When CrF3O [P4_1] is calculated with r2SCAN+U, the absolute difference between majority- and minority-spin VBM energies is 1.31 eV and the opposite-spin conduction band edge above the CBM is 0.84 eV.
We ran r2SCAN+rVV10 on C26H24Cl6N2O2Pt [P-1] and found that its O quadrupolar coupling constant CQ (absolute value) is 8.93 MHz and its highest nuclear quadrupole resonance frequency of oxygen is 2.45 MHz.
When N2S4O2 [P-1] is calculated with r2SCAN+rVV10, the occupation n_2p per N atom is 3.4, the band center ε_2p − E_VBM of occupied N states is -3.78 eV, the occupation n_3p per S atom is 3.0, the band center ε_3p − E_VBM of occupied S states is -4.03 eV, the occupation n_2p per O atom is 4.7 and the band center ε_2p − E_VBM of occupied O states is -3.66 eV.
When C4H10SeSn [P2_1/c] is calculated with r2SCAN+SOC, the SOC-induced valence-band spin splitting is 0.00 meV, the α (VB spin splitting) is 0.00 eV Å, the spin-splitting energy ΔE (CB) is 0.00 meV and the linear spin-splitting coefficient of the conduction band is 0.00 eV Å.